Computed values

[HSE06 hybrid DFT] orthorhombic Cm2(CN2)NCl in Cmmm, #65: theoretical bandgap energy = 2.58 eV
[r2SCAN meta-GGA] A15 Nb3Au: mean Bader atomic volume of niobium = 16.1 Å3, mean Bader atomic volume of gold = 22.7 Å3
[r2SCAN meta-GGA] Li2TcF6 in P42/mnm: net spin moment = 0.00 μB per atom
[r2SCAN meta-GGA] orthorhombic LaRhCu in Imma, #74: average Bader charge of La = 1.25 e, average Bader charge of Rh = -0.94 e, average Bader charge of Cu = -0.31 e